Simulation summary

At the r²SCAN+rVV10 level, Pm-3n V3Sn(100) on I41/amd YSi2(001) shows a work of separation per unit area of 3.09 J/m2, a shortest interatomic distance across the interface of 2.37 angstrom and a contact potential difference (CPD) of -0.778 eV.
At the r²SCAN+rVV10 level, AuSn4 (010) on TiC (100) shows a work of separation per unit area of 1.57 J/m2, a shortest interatomic distance across the interface of 2.15 angstrom and a contact potential difference (CPD) of -0.250 eV.
At the r²SCAN+rVV10 level, P213 OsSi(100) on Fm-3m CaO(100) shows a work of separation per unit area of 1.69 J/m2, a shortest interatomic distance across the interface of 1.96 angstrom and an interface dipole barrier of 3.40 eV.
According to r²SCAN+rVV10, YSe (100) on InGaSb2 (001) [zincblende (100)] (remark: this method failed a lab check: work of separation) has a work of separation per unit area of 0.973 J/m2.
At the r²SCAN+rVV10 with HSE06 band edges level, a CaMg2Sb2 (0001)/Sb2Te2Se (0001) heterostructure, lattice match 2 shows a valence band offset ΔEv (positive if lower in the substrate) of 0.376 eV and a conduction band offset ΔEc (positive if lower in the substrate) of 1.34 eV.
At the r²SCAN+rVV10 with HSE06 band edges level, Sr (10-10)/hexagonal GaN (10-10) (remark: this method failed a lab check: a barrier's change between two metals on one substrate) shows an n-type Schottky barrier height of 1.14 eV and a p-type Schottky barrier height of 2.06 eV.
According to r²SCAN+rVV10 with HSE06 band edges, Ti (10-10)/NaBr (100) (remark: this method failed a lab check: a barrier's change between two metals on one substrate) has an n-type Schottky barrier height of 0.952 eV and a p-type Schottky barrier height of 4.39 eV.
At the r²SCAN+rVV10 level, Hf3AlN (001) on Ta3N5 (001) (remark: this method failed a lab check: work of separation) shows a work of separation per unit area of 3.49 J/m2.